Calculated properties

Compound	Case	Method	⁶⁹Ga quadrupole coupling constant [MHz]	Spin density integrated over the atom's Voronoi cell [electrons]
hexagonal GaN	calcium atom occupying a gallium lattice site paired with a germanium atom occupying a gallium lattice site, charge +1, spin 1/2, about C1 symmetry, nucleus: Ga with 4 N at 1.92 to 1.96 Å, 1.96 Å from the atom with the most spin, the lower in isotropic coupling's size of 2 such	DD-PBE0 on HSE06 geometries	20.6	-0.007